r²SCAN+rVV10 run on face-centered cubic palladium(111)/titanium dioxide (101) (I4_1/amd), fit 2 (remark: this method failed a lab check: work of separation) finished: ideal work of separation (W_sep) = 0.992 J/m²
r²SCAN+rVV10 run on P42/mnm MoO2(100) on C2/c Ta2O5(100), fit 2 (remark: this method failed a lab check: work of separation) finished: ideal work of separation (W_sep) = 2.60 J/m²
r²SCAN+rVV10 run on rock-salt ThGe(100)/tetragonal Nb5Te4(110), fit 2 finished: ideal work of separation (W_sep) = 1.02 J/m², minimum distance across the interface d_min = 2.90 Å, contact potential V_c = -0.0666 eV
r²SCAN+rVV10 with HSE06 band edges run on I222 Ag2BaSnSe4(001) on R-3m BaTiF6(10-10) finished: valence band offset ΔE_v (positive if lower in BaTiF6) = 5.89 eV, conduction band offset ΔE_c (positive if lower in BaTiF6) = 0.124 eV
r²SCAN+rVV10 with HSE06 band edges run on face-centered cubic aluminum(111) deposited on orthorhombic germanium selenide (100) (remark: this method failed a lab check: a barrier's change between two metals on one substrate) finished: Φ_Bn = 0.616 eV, Φ_Bp = 0.716 eV
a dielectric-dependent hybrid + spin-orbit coupling run on barium stannate/barium zirconate heterojunction, pseudomorphic on BaSnO3(001) finished: valence band offset ΔE_v (positive if lower in BaZrO3) = -0.110 eV, calculated energy gap of BaSnO3 = 3.03 eV, calculated energy gap of BaZrO3 = 5.26 eV
r²SCAN+rVV10 with HSE06 band edges run on cubic germanium(100) with a cubic potassium magnesium fluoride (100) overlayer finished: valence band offset ΔE_v (positive if lower in Ge) = -5.59 eV, conduction band offset ΔE_c (positive if lower in Ge) = 3.53 eV
r²SCAN+rVV10 run on tetragonal Ti4O5(101)/cubic magnesium phosphide (110) finished: minimum distance across the interface d_min = 2.22 Å, interfacial dipole shift = -0.130 eV